Simulation summary

compound	symmetry	system	method	remark	result
ScSe2	P-1	sheet, 1 layer	r2SCAN+D3(BJ)	-	electron affinity 4.42 eV
Pb4SnZnTe6	P1	neutral lead monovacancy (VPb) (site 2 of 4), 36-atom cell, from the pure elements	HSE06	doubtful: it includes the strain energy of another functional's geometry	formation energy 1.69 eV
(101)-oriented Co2Cu5 surface	I4/mmm	10.0 Å film	PBEsol	-	surface energy 2.20 J/m²
KLi2Sb	-	(010) slab, about 14 Å thick (on the ordered crystal's own axes), with Na for the outermost Li	TM	-	calculated band gap 0.48 eV
BaSrSiO4	P21/m	neutral barium monovacancy (VBa), 28-atom cell, from the pure elements	LDA	doubtful: it includes the strain energy of another functional's geometry	formation energy 9.87 eV
Ca6MoO8	Fm-3m	-	GAM	-	density of states within about 0.4 eV of the Fermi level 0.259 states/eV per atom; spin polarisation near the Fermi level 99.99 %; largest spin moment on one atom 1.656 μB
Ca3LaAl8	R3m	neutral aluminum monovacancy (VAl) (site 4 of 4), 48-atom cell	r²SCAN	-	density of states within about 0.4 eV of the Fermi level 0.481 states/eV per atom
(010)-oriented YRh2Bi2 surface	Pmmn	4.7 Å film	r²SCAN	-	work function 3.48 eV
(100)-oriented LaCuRhGe2 surface	I-4m2	6.3 Å film	HSE06	-	density of states within about 0.2 eV of the Fermi level 0.403 states/eV per atom
PtNi8	I4/mmm	-	r²SCAN	-	volume 11.1 Å³ per atom
NiCo2Te4	I41/amd	neutral nickel-on-cobalt antisite (NiCo), 28-atom cell, from the pure elements	LDA	doubtful: it includes the strain energy of another functional's geometry	formation energy 0.02 eV
Fe5GaAl2	I4/mmm	-	HSE06	-	density of states within about 0.4 eV of the Fermi level 0.349 states/eV per atom; spin polarisation near the Fermi level -33.49 %; largest spin moment on one atom 2.784 μB
La4SbSe2S	Imma	neutral antimony monovacancy (VSb), 32-atom cell	PBEsol	-	density of states within about 0.4 eV of the Fermi level 0.591 states/eV per atom
Cu2Al3	P-3m1	aluminum-site zinc (ZnAl) (6-fold site), 1 in 18	r2SCAN+SOC	-	substitution energy -0.10 eV
Rb2NaIrBr6	P-3m1	-	r²SCAN	-	electron effective mass 1.01 electron masses
Ga4VO8	C2/m	gallium-site tin (Sn_{Ga}) (4-fold site), 1 in 8	r²SCAN	-	net spin moment of the cell 3 μB; largest spin moment on one atom 1.281 μB
AlSiCN	P3m1	Bi substituting for Si, 1 in 18	TM	doubtful: it includes the strain energy of another functional's geometry	substitution energy 6.78 eV
(10-11)-oriented Fe3Ga2 surface	R-3m	10.1 Å film	PBEsol	-	work function 4.28 eV
Ca4Pt3Ag	R-3m	-	MACE-MPA-0 (machine-learned potential)	-	volume 22.0 Å³ per atom
YAM (Y4Al2O9)	P21/c	-	HSE06+SOC	-	calculated widest gap near the Fermi level 6.049 eV; calculated gap between filled and empty levels 6.049 eV
Sn4TeS7	P3m1	sheet, 2 layers	HSE06+D3	-	mean distance to the nearest neighbour 2.590 Å; height between the outermost atoms 9.649 Å; mean spacing of the layers 6.339 Å
(100)-oriented RuIrO4 surface	I41md	9.5 Å film	r2SCAN+rVV10	-	surface energy 1.95 J/m²
YV2Al4	I4/mmm	(101) surface, 12.3 Å film	PBEsol	-	calculated band gap 0.00 eV
V2SeS3N6Cl4	P1	-	r2SCAN+D3(BJ)	-	volume 18.4 Å³ per atom